Simulation summary

We ran DFT (PBEsol) on β-zinc metaphosphate (-0.5% strain applied along the [010] axis) and found that its strain energy per atom is 0.130 meV atom⁻¹ and its applied uniaxial stress (σ > 0 for tension) is -0.303 GPa.
When rock salt lead selenide (+2% biaxial strain parallel to (001)) is calculated with GFN1-xTB (tight binding), the strain energy per atom is 17.76 meV atom⁻¹ and the average in-plane normal stress (+ tensile, − compressive) is 5.202 GPa.
When wurtzite indium nitride [P6<sub>3</sub>mc] (+1.2% biaxial strain parallel to (0001)) is calculated with DFT (PBE), the strain energy per atom is 3.168 meV atom⁻¹ and the average in-plane normal stress (+ tensile, − compressive) is 2.726 GPa.
When SnSiC2 [P63mc] (-0.8% biaxial strain in the (0001) plane) is calculated with DFT (PBE), the strain energy per atom is 2.166 meV atom⁻¹ and the average in-plane normal stress (+ tensile, − compressive) is -3.253 GPa.
When θ-Ga<sub>2</sub>Cu [P4/mmm] (-2.25% biaxial strain parallel to (001)) is calculated with vdW-DF-cx (remark: doubtful), the strain energy per atom is 8.544 meV atom⁻¹.
We ran PET-OMAD-S (machine-learned potential) on NbP [I41md] (+1.6% uniaxial strain along [110]) and found that its strain energy per atom is 3.874 meV atom⁻¹ and its applied uniaxial stress (σ > 0 for tension) is 5.045 GPa.
When beta′-ZnAg (-2.25% biaxial strain parallel to (001)) is calculated with PET-OMat-S (machine-learned potential), the strain energy per atom is 0.336 meV atom⁻¹ and the average in-plane normal stress (+ tensile, − compressive) is -0.041 GPa.
When Si<sub>3</sub>Ge<sub>2</sub>Sn [P3m1] (+1.5% strain applied along the [1-100] axis) is calculated with DFT-LDA, the strain energy per atom is 1.541 meV atom⁻¹ and the applied uniaxial stress (σ > 0 for tension) is 1.732 GPa.
When ZnHgSeTe [R3m] (-3% equibiaxial strain in (10-10), other strain components zero) is calculated with DFT (PBEsol), the strain energy per atom is 19.53 meV atom⁻¹ and the average in-plane normal stress (+ tensile, − compressive) is -3.682 GPa.
We ran PET-OMat-S+D3(BJ) (machine-learned potential) on Li<sub>4</sub>TiO<sub>4</sub> (lithium orthotitanate) [Cmcm] (+0.5% strain applied along the [001] axis) and found that its strain energy per atom is 0.100 meV atom⁻¹ and its applied uniaxial stress (σ > 0 for tension) is 0.633 GPa.
We ran DFT (PBEsol) on VNb<sub>3</sub>Ta<sub>2</sub>N<sub>6</sub> [P3m1] (+3% [1-100] uniaxial strain, lateral dimensions fixed) and found that its strain energy per atom is 16.73 meV atom⁻¹ and its applied uniaxial stress (σ > 0 for tension) is 17.33 GPa.
When α-quartz silica (-2.4% biaxial strain parallel to (0001)) is calculated with PET-OMat-S (machine-learned potential), the strain energy per atom is 4.722 meV atom⁻¹ and the average in-plane normal stress (+ tensile, − compressive) is -2.394 GPa.